Simulation summary

RPBE//r2SCAN+rVV10 predicts that the removal of one surface atom as Cu(g) on initially bare Cu(110), after adsorbing 2.8 H per nm² (0.72 nm² cell) (remark: not checked against measurements; an upper bound) has a lowest-energy removal cost among the sites examined, any ligands taken off the surface of 3.26 eV.